{"formula": "cubic BeZn3Te4", "sg": "P-43m, cubic", "case": "(001) biaxial strain, ε∥ = +3%, ε⊥ = 0", "xc": "BLYP+D3(BJ)-ATM", "lowest ω_opt(Γ) (< 0 if imaginary) [cm⁻¹]": 54.96, "average ε∞": 8.544, "long-wavelength index of refraction (isotropic average)": 2.923}